At the PBEsol level, the (100) surface plane of monoclinic ordered RuGe0.5Si0.5 in P2_1, no. 4 (4.8 Å thick film) shows a work function of 4.6 eV.
According to MACE-MPA-0 (machine-learned potential), monoclinic GaAlO3 has a cell volume per atom of 10 Å³/atom.
At the r2SCAN+rVV10 level, rhombohedral Al2 B2 Ga1 P5 in R3m, no. 160 shows a conduction-band effective mass of 0.37 mₑ.
At the rSCAN level, a neutral zirconium-site vacancy in trigonal N3 Ti2 Zr1 in P-3m1, no. 164 (pure-element reservoirs, 24-atom supercell) (remark: doubtful: it includes the strain energy of another functional's geometry) shows a formation energy E_f of 2.7 eV.
When bulk SiO2 (quartz, P3121) is measured, the band gap is 9.0 eV (approximate). According to PBEsol, the (0001) surface plane of α-quartz SiO2 (10.9 Å thick film) has a theoretical E_gap of 3.8 eV.
At the PBE level, zinc on the copper site in orthorhombic Cu1 I1 In1 P1 in I2_12_12_1, no. 24 (sublattice concentration 1/8) shows a unit-cell edge length a of 5.874 Å, a b lattice parameter of 6.130 Å, a unit-cell edge length c of 12.63 Å, an average bond length at the dopant site (2 nearest neighbors) of 2.343 Å and a change in average atomic volume of 1.121 %.
At the PBE level, the (100) surface plane of orthorhombic C1 Ge3 Si2 in Imm2, no. 44 (7.2 Å thick film) shows a work function of 4.6 eV.
At the optB88-vdW level, LaSbTe in P4/nmm (remark: doubtful) shows a D(E) averaged from about 0.2 eV below to about 0.2 eV above EF of 0.212 states/eV per atom.